Simulation summary

Within r2SCAN+rVV10 with HSE06 band edges, the cubic CdF2(110)/tetragonal ZnF2(110) interface is found to have a valence band step from the substrate to the film of -0.105 eV and a conduction band step from the substrate to the film of -1.03 eV.

Within r2SCAN+rVV10, Pd(111)/Sr-terminated SrHfO3(010) (orthorhombic perovskite type) is found to have an equilibrium interface separation deq of 2.35 Å.

LiZnBe5BO8 in P-42m, #111 was studied in r²SCAN, where its K0 equals 206 GPa.

Within r2SCAN+rVV10, the rhombohedral CdCl2(0001)/fluorite ThO2(111) interface, coincidence cell 2 is found to have a work of separation of 0.255 J m-2, a shortest nearest-neighbour distance across the interface of 3.06 Å and an interface dipole of -0.0521 eV.